{"formula": "aminated m-HfO₂(001) with 3.8 bridging NH₂/nm² and 3.8 bridging OH/nm²", "case": "Cl atom (bonded to Hf; one of 2 alike) of intact adsorbed HfCl4, θ = 0.95 nm⁻²", "xc": "r2SCAN ΔSCF on r2SCAN+rVV10 geometries", "remark": "its lab check passed, but had no case like this; the surface is metastable, as it has a lower form", "core-level Cl 2p3/2 binding energy (from the vacuum level of the adsorbate-free surface, calibrated to one measured line) [eV]": 203.13}
{"formula": "W(110) (clean surface)", "case": "Cl atom (bonded to Zr, and to 3 W of the surface) of intact adsorbed ZrCl4, θ = 0.88 nm⁻²", "xc": "r2SCAN ΔSCF on r2SCAN+rVV10 geometries", "remark": "its lab check passed, but had no case like this; partly dissociated, with a bond stretched by over 18%", "core-level Cl 2p3/2 binding energy (from the Fermi level, calibrated to one measured line) [eV]": 199.67}
{"formula": "Cu(100) (clean surface)", "case": "Cl atom (in Cl3Si; bonded to Si) of reacted SiCl4 (split into Cl3Si (on Cu) and Cl (on Cu)), θ = 0.99 nm⁻²", "xc": "PBEsol ΔSCF on r2SCAN+rVV10 geometries", "remark": "its lab check passed, but had no case like this; other products may be lower", "core-level Cl 2p3/2 binding energy (from the Fermi level, calibrated to one measured line) [eV]": 199.19}
{"formula": "bare Rh(111)", "case": "Cl atom (bonded to Si, and to Rh of the surface; one of 3 alike) of intact adsorbed SiHCl3, coverage 1.01 per nm²", "xc": "r2SCAN ΔSCF on r2SCAN+rVV10 geometries", "remark": "its lab check passed, but had no case like this; at best metastable, as a reacted form is lower", "core-level Cl 2p3/2 binding energy (from the Fermi level, calibrated to one measured line) [eV]": 200.49}
{"formula": "Pt(111) (clean surface)", "case": "Cl atom (in Cl3Ti; bonded to Ti, and to Pt of the surface; one of 2 alike) of the adsorbed product of the step TiCl4 → TiCl3* + Cl*, θ = 0.94 nm⁻²", "xc": "RPBE ΔSCF on r2SCAN+rVV10 geometries", "remark": "its lab check passed, but had no case like this; the program warned about the relaxation's electronic state; the product may have lower forms", "core-level Cl 2p3/2 binding energy (from the Fermi level, calibrated to one measured line) [eV]": 198.21}
{"formula": "alpha-quartz SiO₂(0001) bearing 9.7 geminal silanol groups per square nanometer", "case": "Cl atom (in Cl5Si2; bonded to Si; one of 5 alike) of the adsorbed product of the step O-H* + Si2Cl6 → O-Si(SiCl3)Cl2* + HCl (SiCl3 = trichlorosilyl), θ = 0.70 nm⁻²", "xc": "PBEsol ΔSCF on r2SCAN+rVV10 geometries", "remark": "its lab check passed, but had no case like this; the product may have lower forms", "core-level Cl 2p3/2 binding energy (from the vacuum level of the adsorbate-free surface, calibrated to one measured line) [eV]": 205.89}
{"formula": "bare GaN(10-10)", "case": "Cl atom (bonded to Si; Cl-Si 2.09 Å; one of 2 alike) of intact adsorbed Si2Cl6, coverage 1.01 per nm²", "xc": "HSE06 ΔSCF on r2SCAN+rVV10 geometries", "remark": "its lab check passed, but had no case like this; partly dissociated, with a bond stretched by over 18%; at best metastable, as a reacted form is lower", "core-level Cl 2p3/2 binding energy (from the vacuum level of the adsorbate-free surface, calibrated to one measured line) [eV]": 204.56}
{"formula": "fluorinated wurtzite ZnO(0001), with 5.6 bridging F per nm²", "case": "Cl atom (bonded to 3 Zn of the surface) of reacted SiMe3Cl (split into C3H9FSi (with F from the slab, with no bond to the surface) and Cl (on Zn)), θ = 0.92 nm⁻²", "xc": "PBEsol ΔSCF on r2SCAN+rVV10 geometries", "remark": "its lab check passed, but had no case like this; the slab has an unscreened polarization field; the slab's own field lowers the top's lines by roughly 0.2 eV against the substrate's; other products may be lower", "core-level Cl 2p3/2 binding energy (from the vacuum level of the adsorbate-free surface, calibrated to one measured line) [eV]": 204.33}
{"formula": "amorphous Ta2O5 with 4.7 OH per nm²", "case": "Cl atom (in AlCl2; bonded to Al) of the adsorbed product of the step O-H* + AlCl3 → O-AlCl2* + HCl, coverage 0.79 per nm²", "xc": "PBEsol ΔSCF on r2SCAN+rVV10 geometries", "remark": "its lab check passed, but had no case like this; one small patch, and a learned potential made the glass; the surface is metastable, as it has a lower form; the product may have lower forms", "core-level Cl 2p3/2 binding energy (from the vacuum level of the adsorbate-free surface, calibrated to one measured line) [eV]": 202.95}
{"formula": "Al(111) (clean surface)", "case": "Cl atom (in Cl4Ta; bonded to Ta; one of 2 alike) of the adsorbed product of the step TaCl5 → TaCl4* + Cl*, θ = 0.91 nm⁻²", "xc": "RPBE ΔSCF on r2SCAN+rVV10 geometries", "remark": "its lab check passed, but had no case like this; the product may have lower forms", "core-level Cl 2p3/2 binding energy (from the Fermi level, calibrated to one measured line) [eV]": 198.48}
{"formula": "Ni(111) (clean surface)", "case": "Cl atom (bonded to 3 Ni of the surface) of the adsorbed product of the step MoO2Cl2 → MoO2Cl* + Cl*, θ = 1.20 nm⁻²", "xc": "PBEsol ΔSCF on r2SCAN+rVV10 geometries", "remark": "its lab check passed, but had no case like this; the product may have lower forms", "core-level Cl 2p3/2 binding energy (from the Fermi level, calibrated to one measured line) [eV]": 198.59}
{"formula": "Ti(0001) (clean surface)", "case": "Cl atom (bonded to 3 Ti of the surface; one of 2 alike) of reacted HfCl4 (split into Cl2Hf (on Ti) and 2 × Cl (on Ti)), θ = 0.84 nm⁻²", "xc": "RPBE ΔSCF on r2SCAN+rVV10 geometries", "remark": "its lab check passed, but had no case like this; other products may be lower", "core-level Cl 2p3/2 binding energy (from the Fermi level, calibrated to one measured line) [eV]": 199.60}
{"formula": "hydroxylated m-ZrO₂(-111) at a bridging OH coverage of 4.5 nm⁻²", "case": "Cl atom (bonded to Zr of the surface) of intact adsorbed Si2Cl6, θ = 0.75 nm⁻²", "xc": "HSE06 ΔSCF on r2SCAN+rVV10 geometries", "remark": "its lab check passed, but had no case like this; partly dissociated, with a bond stretched by over 18%; a bond of the surface opens", "core-level Cl 2p3/2 binding energy (from the vacuum level of the adsorbate-free surface, calibrated to one measured line) [eV]": 203.14}
{"formula": "Co(0001) (clean surface)", "case": "Cl atom (in ClHSi; bonded to Si) of reacted SiH3Cl (split into ClH2Si (on Co) and H (on Co)), θ = 1.19 nm⁻²", "xc": "PBEsol ΔSCF on r2SCAN+rVV10 geometries", "remark": "its lab check passed, but had no case like this; other products may be lower", "core-level Cl 2p3/2 binding energy (from the Fermi level, calibrated to one measured line) [eV]": 199.38}
{"formula": "TaN(100) (cubic, clean, distorted)", "case": "Cl atom (bonded to 2 Ta of the surface) of reacted SiCl2 (split into ClSi (on N and Ta) and Cl (on Ta)), θ = 0.65 nm⁻²", "xc": "r2SCAN ΔSCF on r2SCAN+rVV10 geometries", "remark": "its lab check passed, but had no case like this; the thin slab distorts; the surface is metastable, as it has a lower form; includes a rearrangement of the slab; the slab is probably too thin, so it may be 0.4 eV off; other products may be lower", "core-level Cl 2p3/2 binding energy (from the Fermi level, calibrated to one measured line) [eV]": 199.12}
{"formula": "Ta(110) (clean surface)", "case": "Cl atom (bonded to 3 Ta of the surface; one of 2 alike) of the adsorbed product of the step WCl4* → WCl3* + Cl* (earlier: WCl5 dissociates at its bond to Cl), θ = 0.81 nm⁻²", "xc": "RPBE ΔSCF on r2SCAN+rVV10 geometries", "remark": "its lab check passed, but had no case like this; the product may have lower forms", "core-level Cl 2p3/2 binding energy (from the Fermi level, calibrated to one measured line) [eV]": 199.72}
{"formula": "(001)-oriented anatase TiO₂ after surface hydroxylation (4.7 × 10¹⁴ terminal OH groups/cm²)", "case": "Cl atom (bonded to Hf, and to Ti of the surface; one of 3 alike) of intact adsorbed HfCl4, θ = 0.78 nm⁻²", "xc": "HSE06 ΔSCF on r2SCAN+rVV10 geometries", "remark": "its lab check passed, but had no case like this; the real surface's full reconstruction is left out", "core-level Cl 2p3/2 binding energy (from the vacuum level of the adsorbate-free surface, calibrated to one measured line) [eV]": 204.34}
{"formula": "Ir(111), with a quarter layer of O in fcc hollows (2×2)", "case": "Cl atom (in Cl4Nb; bonded to Nb, and to Ir of the surface; Cl-Nb 2.52 Å, Cl-surface Ir 2.42 Å; one of 2 alike) of reacted NbCl5 (split into Cl4Nb (on Ir and O) and Cl (on Ir)), coverage 0.98 per nm²", "xc": "PBEsol ΔSCF on r2SCAN+rVV10 geometries", "remark": "its lab check passed, but had no case like this; other products may be lower", "core-level Cl 2p3/2 binding energy (from the Fermi level, calibrated to one measured line) [eV]": 198.22}
{"formula": "clean (110) surface of GaAs", "case": "Cl atom (in Cl5Si2; bonded to Si; one of 5 alike) of reacted Si2Cl6 (split into Cl5Si2 (on As) and Cl (on Ga)), θ = 0.74 nm⁻²", "xc": "r2SCAN ΔSCF on r2SCAN+rVV10 geometries", "remark": "its lab check passed, but had no case like this; other products may be lower", "core-level Cl 2p3/2 binding energy (from the vacuum level of the adsorbate-free surface, calibrated to one measured line) [eV]": 205.19}
{"formula": "Mo(110) (clean surface)", "case": "Cl atom (bonded to W, and to 3 Mo of the surface; one of 2 alike) of intact adsorbed WCl5, θ = 0.89 nm⁻²", "xc": "RPBE ΔSCF on r2SCAN+rVV10 geometries", "remark": "its lab check passed, but had no case like this; at best metastable, as a reacted form is lower", "core-level Cl 2p3/2 binding energy (from the Fermi level, calibrated to one measured line) [eV]": 199.53}
{"formula": "Cl-terminated Si₀.₅Ge₀.₅(100)-(2×1) (one Cl per dimer atom)", "case": "surface Cl atom (bonded to Si, and to Hf of the adsorbate; 0.9 Å below the adsorbate-free surface's top heavy atom) beside intact adsorbed Hf(NMe2)4, θ = 0.82 nm⁻²", "xc": "HSE06 ΔSCF on r2SCAN+rVV10 geometries", "remark": "its lab check passed, but had no case like this; one random arrangement of the alloy; at best metastable, as a reacted form is lower", "core-level Cl 2p3/2 binding energy (from the vacuum level of the adsorbate-free surface, calibrated to one measured line) [eV]": 204.34}
{"formula": "SiO₂-capped Si₀.₇₅Ge₀.₂₅(110) pseudomorphically strained to silicon", "case": "added Cl atom (bonded to 1 Si at 2.03 Å; 2.4 Å into the amorphous SiO2 from the interface) at a Si dangling bond (backed by two O and one Si) with added Cl (charge 0; 1.8 Å into the amorphous SiO2 from the interface) in a stack", "xc": "HSE06 ΔSCF", "remark": "atoms' shifts narrowly missed their lab check; one small model of the interface", "core-level Cl 2p3/2 binding energy (from the valence band maximum of Si0.75Ge0.25, calibrated to one measured line) [eV]": 199.00}
{"formula": "F-terminated Si(100)-(2×1) (one F per dimer atom)", "case": "Cl atom (bonded to Al; Cl-Al 2.12 Å; one of 2 alike) of intact adsorbed AlCl3, θ = 0.85 nm⁻²", "xc": "r2SCAN ΔSCF on r2SCAN+rVV10 geometries", "remark": "its lab check passed, but had no case like this; at best metastable, as a reacted form is lower", "core-level Cl 2p3/2 binding energy (from the vacuum level of the adsorbate-free surface, calibrated to one measured line) [eV]": 204.95}
{"formula": "β-Ga₂O₃ (010) surface without adsorbates", "case": "Cl atom (bonded to Si, and to Ga of the surface) of intact adsorbed SiMe3Cl, θ = 0.73 nm⁻²", "xc": "PBEsol ΔSCF on r2SCAN+rVV10 geometries", "remark": "its lab check passed, but had no case like this; the surface is metastable, as it has a lower form; at best metastable, as a reacted form is lower", "core-level Cl 2p3/2 binding energy (from the vacuum level of the adsorbate-free surface, calibrated to one measured line) [eV]": 206.23}
{"formula": "Ru(0001) (clean surface)", "case": "Cl atom (bonded to 3 Ru of the surface; one of 2 alike) of reacted WCl6 (split into Cl4W (on Ru) and 2 × Cl (on Ru)), θ = 0.99 nm⁻²", "xc": "PBEsol ΔSCF on r2SCAN+rVV10 geometries", "remark": "its lab check passed, but had no case like this; other products may be lower", "core-level Cl 2p3/2 binding energy (from the Fermi level, calibrated to one measured line) [eV]": 198.95}
{"formula": "(0001)-oriented AlN with three-quarters of a monolayer of fluorine atoms, referenced to the topmost aluminum layer", "case": "Cl atom (bonded to Al, and to Al of the surface; Cl-Al 2.39 Å, Cl-surface Al 2.24 Å) of intact adsorbed AlCl3, θ = 1.00 nm⁻²", "xc": "r2SCAN ΔSCF on r2SCAN+rVV10 geometries", "remark": "its lab check passed, but had no case like this; the slab has an unscreened polarization field; partly dissociated, with a bond stretched by over 18%; the slab's own field lowers the top's lines by roughly 0.55 eV against the substrate's; at best metastable, as a reacted form is lower; a bond of the surface opens", "core-level Cl 2p3/2 binding energy (from the vacuum level of the adsorbate-free surface, calibrated to one measured line) [eV]": 205.69}
{"formula": "bare CoSi2(111), ending in a Si-Co-Si trilayer", "case": "Cl atom (bonded to Mo, and to Si and Co of the surface; one of 2 alike) of intact adsorbed MoCl5, coverage 0.91 per nm²", "xc": "RPBE ΔSCF on r2SCAN+rVV10 geometries", "remark": "its lab check passed, but had no case like this; at best metastable, as a reacted form is lower", "core-level Cl 2p3/2 binding energy (from the Fermi level, calibrated to one measured line) [eV]": 198.81}
{"formula": "bare Ge(100), with buckled dimers (p(2×2))", "case": "Cl atom (in Cl3Zr; bonded to Zr; one of 2 alike) of the adsorbed product of the step ZrCl4 → ZrCl3* + Cl*, coverage 0.78 per nm²", "xc": "HSE06 ΔSCF on r2SCAN+rVV10 geometries", "remark": "its lab check passed, but had no case like this; the product may have lower forms", "core-level Cl 2p3/2 binding energy (from the vacuum level of the adsorbate-free surface, calibrated to one measured line) [eV]": 203.05}
{"formula": "clean (110) surface of In₀.₅Ga₀.₅As", "case": "Cl atom (bonded to Hf; one of 2 alike) of intact adsorbed HfCl4, θ = 0.69 nm⁻²", "xc": "HSE06 ΔSCF on r2SCAN+rVV10 geometries", "remark": "its lab check passed, but had no case like this; the alloy is an ordered stand-in", "core-level Cl 2p3/2 binding energy (from the vacuum level of the adsorbate-free surface, calibrated to one measured line) [eV]": 203.61}
{"formula": "bare C54-TiSi2(001)", "case": "Cl atom (bonded to Ti of the surface; one of 2 alike) of reacted MoOCl4 (split into Cl2Mo (on Si and Ti), O (on Si and Ti) and 2 × Cl (on Ti)), coverage 0.64 per nm²", "xc": "r2SCAN ΔSCF on r2SCAN+rVV10 geometries", "remark": "its lab check passed, but had no case like this; the thin slab distorts; the surface is metastable, as it has a lower form; other products may be lower", "core-level Cl 2p3/2 binding energy (from the Fermi level, calibrated to one measured line) [eV]": 197.92}
{"formula": "bare 4H-SiC(11-20)", "case": "Cl atom (in BCl2; bonded to B, and to Si of the surface) of reacted BCl3 (split into BCl2 (on C and Si) and Cl (on Si)), coverage 0.93 per nm²", "xc": "PBEsol ΔSCF on r2SCAN+rVV10 geometries", "remark": "its lab check passed, but had no case like this; other products may be lower", "core-level Cl 2p3/2 binding energy (from the vacuum level of the adsorbate-free surface, calibrated to one measured line) [eV]": 206.21}